isolated Mo adatom on Cu(111) with 25% Pt in the top layer by r2SCAN+rVV10 (remark: this method missed its lab check on metal adatoms; the added element's arrangement is assumed) -> energy change on adsorbing an isolated atom on the surface (negative if bound) -2.690 eV
α-quartz silica in P3₂21, H–F complex (Hᵢ–Fᵢ), charge -1, spin 1/2, about C1 symmetry, nucleus: O with 2 Si at 1.60 to 1.62 Å, 2.57 Å from the atom with the most spin, the higher in isotropic coupling's size of 2 such by HSE06 (remark: this charge is never the stable one) -> Np↑ − Np↓ in the atom's PAW sphere 0.010 electrons
hydroxylated MgO(111) at a bridging OH density of 13.1 nm⁻², reaction O-H* + SiMe3(NMe2) → O-SiMe3* + HNMe2 (first ligand exchange), 0.91 nm² simulation cell by RPBE//r2SCAN+rVV10 (remark: not checked against measurements) -> energy of adsorption before reaction, with negative values for bound states 0.43 eV
V_O–H complex near the a-SiO₂/a-InGaZnO₄ interface, distance from interface 1 into the amorphous InGaZnO₄: 0.8 Å by r2SCAN (remark: one site in one model; one charge is only metastable; the passivant doesn't stay bonded at the defect; includes a wider rearrangement of the stack; the same calculation in HSE06 missed its lab check) -> thermodynamic charge-state transition energy (+3/+1) measured from the valence band top of amorphous InGaZnO₄ 1.70 eV
indium phosphide, antisite P on the In sublattice, charge +2, atom: P with 4 P at 2.25 Å, part of the defect by HSE06 ΔSCF on r2SCAN geometries (remark: such values missed their lab check, which had only other elements; one k-point can split like atoms by about 0.3 eV) -> P 2p core-level shift (CLS) referenced to the ideal bulk crystal 3.83 eV
the gas-phase ion-pair formation e⁻ + TaCl3I → TaCl3⁺ + I⁻ + e⁻ by PBE0-D3(BJ)//ωB97X-D3(BJ) (remark: not checked against measurements) -> 0 K thermochemical threshold energy 7.58 eV
β-Si₃N₄(0001) bearing 6.0 NH₂ groups and 6.0 NH groups per nm², reaction N-InMe2* + NH3 → N-InMe(NH2)* + CH4 (co-reactant's ligand exchange; following N-H* + InMe3 → N-InMe2* + CH4; the grafted In is bonded to one N and two NH2 of the surface), 1.50 nm² simulation cell by r2SCAN+rVV10 -> d(In-N) of the new bond, product 2.14 Å
aqueous cleavage of the Sn-O bond of Sn(OH)3-OGa(OH)2(H2O) (a cluster model of an oxide of In, Ga, Zn or Sn, such as IGZO or ITO) by HCl, route starting with metal binding of the new group, in 1 M pre-associated etchant with 3 extra explicit solvent waters by ωB97M-V/SMD//B3LYP-D4 (remark: this method missed its lab check; the metal has fewer neighbors than in many solids, so may react far more easily than its film; the metal may hold too few waters; ωB97M-V's barriers on metals are below measured ones; forms with a further bridge, which can be much lower, were left out) -> effective activation Gibbs energy at 25 °C (maximum rise above the lowest preceding minimum, reactants included) 51.8 kJ/mol, log₁₀(k_TST/s⁻¹) per bond (25 °C, [preassociated etchant] = 1 M) 3.7
tantalum in Im3̄m by RPBE -> unit cell dimension a 3.337 Å; vs experiment: a = 3.31 Å (bcc)
an isolated pair of neutral Be and Mg atoms, lowest electronic state found, head-on collision, by centre-of-mass energy by scalar-relativistic r2SCAN (remark: not checked against measurements) -> distance of closest approach r0 at E = 1000 eV 0.2193 Å, distance of closest approach r0 at E = 3000 eV 0.117 Å
bilayer of a-Al₂O₃ on top of a-In₃GaZn₂O₈, O atom (bonded to 1 H at 1.02 Å and 2 Al at 1.75 to 1.81 Å; bonded to the added H; 3.6 Å into the amorphous Al2O3 from the interface) at interstitial H (charge +1; 4.1 Å into the amorphous Al2O3 from the interface) in a stack by HSE06 ΔSCF (remark: atoms' shifts narrowly missed their lab check; one small model of the interface; includes a wider rearrangement of the stack) -> O 1s BE shift vs. the same atom without the defect 1.64 eV
gas-phase reaction AlMe2(vinyl) → AlHMe2 + C2H2 by PBE0-D3(BJ) (remark: not checked against measurements; the saddle lies below the separated products) -> one-step enthalpic barrier at 298 K 191.9 kJ/mol, one-step entropy change on activation at 298 K and 1 bar -16 J/(mol K)
bare monoclinic HfO2(-111), Cl atom (bonded to O of the surface) of reacted Cl2 (split into Cl (on O) and Cl (on Hf)), coverage 0.76 per nm² by r2SCAN ΔSCF on r2SCAN+rVV10 geometries (remark: its lab check passed, but had no case like this; other products may be lower; less sure, as electrons probably drifted into a level that the hole pulls down) -> Cl 2p3/2 XPS binding energy referred to the vacuum level of the surface before adsorption and calibrated to a single measured peak 205.90 eV
4H-silicon carbide, C–Al complex (Cᵢ–Al_Si), 4H polytype, charge 0, spin 1/2, on the quasi-cubic site of Si, about Cs symmetry, nucleus: C with 1 C at 1.28 Å, 2 Si at 1.80 to 1.98 Å and 1 Al at 2.17 Å, part of the defect and with the most spin, mean of 2 alike by DD-PBE0 on HSE06 geometries -> A_iso(¹³C) 85.2 MHz, anisotropic ¹³C HFC A_aniso (A∥ = A_iso + 2A_aniso) 27.7 MHz, net spin within the atom's Voronoi cell 0.282 electrons
amorphous In-Ga-Zn-O (In:Ga:Zn = 10:1:1), O atom (bonded to 3 In and 1 Zn; 3.51 Å from the defect) at interstitial H (charge -1; as H on metal; nearest metals In at 1.7 Å, In at 2.2 Å, Zn at 2.3 Å, Zn at 3.4 Å and In at 3.5 Å) by HSE06 on r2SCAN geometries (remark: such values missed their lab check; a learned potential made the glass; usually not the lowest form at this charge; includes a lasting rearrangement of the glass) -> ¹⁷O quadrupolar coupling constant C_Q 2.91 MHz
free pair of neutral helium and cadmium atoms, lowest-energy state found, with respect to the isolated atoms by scalar-relativistic LDA (remark: not checked against measurements) -> interaction energy ΔE_int at 1.3 Å 6.329 eV, interaction energy ΔE_int at 1.4 Å 4.400 eV, interaction energy ΔE_int at 1.5 Å 3.115 eV, interaction energy ΔE_int at 1.6 Å 2.238 eV, interaction energy ΔE_int at 1.8 Å 1.191 eV, interaction energy ΔE_int at 2 Å 0.643 eV
[Ti(C₆H₇O₇)(OH)(H₂O)₃]2+ (solvent: water), distorted octahedral, singlet, ligand bound by 1 alcohol O and 1 carboxyl O, protonated at carboxyl O ×3; ligand, in any protonation state: citrate by ωB97M-V/SMD//B3LYP-D4 with no outer waters -> IAO-derived charge on the titanium atom 1.52 e, intrinsic atomic orbital charge on the citrate ligand 0.04 e, mean q_IAO per H₂O ligand 0.22 e, net IAO charge on coordinated hydroxide -0.21 e, most positive H atomic charge (IAO) 0.455 e
gallium nitride, F interstitial defect, M_tot = 0 μ_B at q = +1, M_tot = 1 μ_B at q = 0 by HSE06 (remark: one charge is never the lowest (negative U); one vibration describes it poorly; such barriers missed their lab check, and real ones can be far lower) -> classical activation energy for electron capture at charge +1, from the CC diagram 0.09 eV, classical barrier to hole trapping by the defect in charge state 0, from configuration-coordinate curves 0.31 eV
polar orthorhombic (Pca21) HfO2 with Y on 6.25% of the cation sites, Sc on 6.25% of the cation sites and compensating vacancies on 3.12% of the O sites, stress-free, one quasi-random Hf28Y2Sc2O62 cell by r2SCAN+rVV10 (remark: not checked against measurements) -> mean high-frequency relative permittivity 4.63
boron phosphide in F4̄3m, intrinsic stacking fault (ISF) on (111) by r2SCAN -> excess volume per unit fault area, ΔV/A 0.052 Å, electron potential energy discontinuity at the fault, positive if higher on the cation-face side -0.096 eV
bare Ir(111), C atom (bonded to 2 C and N, and to Ir of the surface) of intact adsorbed aniline, coverage 0.98 per nm² by r2SCAN+rVV10 -> minimum bond distance r_min(C–C) 1.44 Å, d_max(C–C) 1.47 Å, d(C–N) 1.45 Å, C–Ir(surf) bond length 2.18 Å, height above the topmost non-hydrogen atom of the adsorbate-free surface 2.0 Å
clean Si0.75Ge0.25(001)-2×1, band of the scissor of SiH2 bonded to two Si (mixed with the scissor of SiH2 bonded to Si; one mode per cell) at the reacting site after the step Si2H6(g) → Si2H5* + H* (at the two atoms of one dimer (bare Si and bare Si)), 2.4 nm² cell by PBEsol (remark: the product may have lower forms) -> harmonic normal-mode frequency 861 cm⁻¹
amorphous Al₂O₃ with 7.2×10¹⁴ OH/cm², reaction O-H* + SiCl4 → O-SiCl3* + HCl, 1.11 nm² periodic slab model by HSE06-D3(BJ)//r2SCAN+rVV10 (remark: r2SCAN+rVV10 missed its lab check on barriers; a higher saddle may lie on the way; includes a surface proton's move; one patch of a glass that a learned potential made; other bonds change too; the slab has a lower form) -> activation barrier relative to the adsorbed state 0.21 eV
gas-phase dissociation styrene → Ph + C2H3 by r2SCAN-D4//ωB97X-D3(BJ) (remark: not checked against measurements) -> D_0 4.59 eV
AlN(10-10), with one NH2 on each top Al and one H on each top N, band of the antisymmetric N-H stretch of weakly hydrogen-bonded NH2 bonded to Al (6 modes per cell) at the reacting site before the step N-H* + MoO2Cl2 → N-MoO2Cl* + HCl, 0.9 nm² cell by rev-vdW-DF2 (remark: not checked against measurements) -> infrared band strength per cell for out-of-plane polarisation 2.0 km/mol
wurtzite AlN with Zn on 8.33% of the cation sites and Zr on 8.33% of the cation sites, (0001) film at -1% biaxial strain, one quasi-random Al40Zn4Zr4N48 cell by r2SCAN+rVV10 -> mean Z* of N normal to the c axis -2.62 e, average Born effective charge of N, ∥ c -2.80 e
gas-phase abstraction Ru(EtCp)(dmpd) + H → Ru(CH3C(CH2)CHC(CH2)CH2)(EtCp) + H2, dmpd: 2,4-dimethylpentadienyl by PW6B95-D3(BJ)//ωB97X-D3(BJ) (remark: the same calculation in ωB97M-V missed its lab check on transition metals' reaction enthalpies) -> 298 K reaction enthalpy -32.1 kJ/mol
silver in Fm3̄m, substrate-free layer, 0.44 nm thick, parallel to the (110) plane, at 300 K, for charge transport in the [001] direction in a slab of 3 atomic planes by r2SCAN (remark: not checked against measurements) -> width-normalized ballistic conductance at ΔEF = -0.2 eV 4.94 G₀/nm, width-normalized ballistic conductance at ΔEF = -0.1 eV 5.10 G₀/nm, width-normalized ballistic conductance at ΔEF = +0.1 eV 5.32 G₀/nm, width-normalized ballistic conductance at ΔEF = +0.2 eV 5.41 G₀/nm
the gas-phase reaction Rh(MeCp)(C2H4)2 → Rh(C2H4)2 + MeCp by ωB97M(2)//PBE0-D3(BJ) (remark: not checked against measurements; far from the other functionals) -> bond dissociation enthalpy at 298 K 382.9 kJ/mol
bare RuAl(110) following bromine adsorption, 4.0 × 10¹⁴ cm⁻² Br added, in-plane supercell area: 1.00 nm2 by r2SCAN+rVV10 (remark: r2SCAN+rVV10's magnetism here may be an artefact; this method missed its lab check on level shifts) -> electron work function 4.89 eV, work function change upon surface modification 0.06 eV
scandium-doped zinc blende AlN, 16.7 at.% on the cation sublattice, zero pressure, one Al₄₀Sc₈N₄₈ SQS by LDA (remark: not checked against measurements) -> energy difference from the wurtzite phase, E − E_wurtzite 62.7 meV per formula unit
SiF₂I₂(a) → SiF₂I(a) + I(a) on the Si-terminated (111) face of CoSi₂ by r2SCAN+rVV10//rev-vdW-DF2 (remark: the same calculation in rev-vdW-DF2 missed its lab check) -> Ea from the adsorbed reactant 0.34 eV, transition-state energy relative to the gas-phase reactant -0.16 eV